First-principles data

Ti3CN2 (space group P-3m1)
functional: r2SCAN
ΔE_f: -1.65 eV per atom

V6GeAs (space group Pm-3)
functional: r2SCAN+rVV10
ΔE_f: -0.49 eV per atom

CaMg5Ta2O2N6 (space group Pc)
functional: PBEsol
ΔE_f: -1.52 eV per atom

Ti3BeB5 (space group P-62m)
functional: r2SCAN
ΔE_f: -0.96 eV per atom